Task: estimate the vdW-DF-C09 result for Ba2CaAg2S4 (space group C2/m).
Answer: reciprocal of the direction-averaged inverse hole effective mass 0.549 m_e

Task: estimate the LDA result for Al4PAs3 (space group P3m1, no. 156).
Answer: reciprocal of the direction-averaged inverse hole effective mass 0.308 m_e